| Compound | Space group | Theory | net spin moment [μB per atom] |
|---|---|---|---|
| anticotunnite dilithium sulfide | - | r2SCANh | 0.00 |
| cubic Li-Mg-Ni-Sn compound LiMgNiSn | F-43m | r2SCAN meta-GGA | 0.00 |
| tetragonal potassium thorium chloride K2ThCl6 | I4/m | r2SCAN+rVV10 | 0.00 |
| Nb2IrB2 | Immm | GGA-PBE | 0.00 |
| monoclinic thallium hafnium bromide (Tl2HfBr6) | P2_1/c | r2SCAN+rVV10 | 0.00 |
| tetragonal cobalt nickel phosphide CoNiP | P4/nmm | r2SCAN meta-GGA | 0.00 |
| CaCd2 | P63/mmc | r2SCAN meta-GGA | 0.00 |
| TlAlSi2O6 | I4/mcm | r2SCAN+rVV10 | 0.00 |
| monoclinic hafnyl fluoride (HfOF2) | P2_1/c | GGA-PBE | 0.00 |
| rhombohedral cesium lutetium zinc selenide CsLuZn3Se5 | R3m | r2SCAN+rVV10 | 0.00 |
| orthorhombic cobalt metagermanate (CoGeO3) | Fdd2 | r2SCAN+U | 0.00 |
| tetragonal F1 Li4 Mn1 O4 | I-4 | r2SCAN+rVV10 | 0.20 |